Crystal; Symmetry; Case; Theory; Result
Rb2MgHgF6; Fm-3m; -; LDA; bulk modulus B0 78 GPa
Al9Cu2; P21/c, No. 14; +4.5% [010]/[100] shear strain; EAM (force field); "E_strained − E_unstrained 1.711 meV atom⁻¹; σ_shear 0.711 GPa"
NbGe; Immm, No. 71; [100] axis strained uniaxially by +1.5%; revTPSS; calculated band gap Eg 0.00 eV
CsGeF3; R3c, No. 161; -; SevenNet-0 (machine-learned potential); "C44 6.76 GPa; VRH Poisson's ratio 0.289; longitudinal acoustic velocity (polycrystalline average) 2.326 km/s; shear sound speed (polycrystalline) 1.267 km/s; θD from the mean sound velocity 147.8 K"